Computed values

We ran HSE on the Y–Y complex (Y(Al)–Y(Al)) in α-Al2O3 (R-3c) (charge +1, spin 1/2, about C1 symmetry, nucleus: Al with 6 O at 1.80 to 2.01 Å, 1.97 Å from the atom with the most spin) and found that its ²⁷Al quadrupolar coupling constant is 4.11 MHz, its EFG asymmetry parameter η is 0.68, its spin density integrated over the atom's Voronoi cell is -0.008 electrons, its atomic s spin population ρ_s (PAW sphere) is -0.002 electrons, its PAW-sphere p spin population of the atom is -0.003 electrons and its d-projected spin magnetization within the atom's PAW sphere is -0.002 electrons. When the Ca–Li complex (Ca(Al)–Li(Al)) in 2H-AlN (charge -2, spin 1/2, about Cs symmetry, nucleus: Al with 4 N at 1.86 to 1.90 Å, 4.5 Å from the atom with the most spin, mean of 2 alike) is calculated with r²SCAN on HSE06 geometries, the ²⁷Al quadrupolar coupling constant is 2.93 MHz and the spin density integrated over the atom's Voronoi cell is 0.003 electrons.